Computed values

BiAuAsCl [#160], two-dimensional (2D) nanosheet, N = 4 layers by PBE+D3(BJ) → avg. NN distance r_NN 2.764 angstrom, out-of-plane distance between the outermost atoms 28.59 angstrom, average spacing between neighboring layers 7.806 angstrom
CrSbS3 (chromium antimony trisulfide) [#156], two-dimensional (2D) nanosheet, N = 2 layers by rev-vdW-DF2 → avg. NN distance r_NN 2.412 angstrom, out-of-plane distance between the outermost atoms 15.41 angstrom, average spacing between neighboring layers 9.146 angstrom
MgZn4SeTe4 [Imm2], (100) surface, 6.5 Å film by GGA-PBE → avg. NN distance r_NN 2.603 angstrom, slab thickness d between the centres of the outermost atoms 4.834 angstrom, shortest nearest-neighbor distance 2.447 angstrom
FeLiP (100) surface [#129], 7.3 Å thick by GGA-PBEsol (remark: doubtful) → avg. NN distance r_NN 2.308 angstrom, slab thickness d between the centres of the outermost atoms 5.531 angstrom, shortest nearest-neighbor distance 2.129 angstrom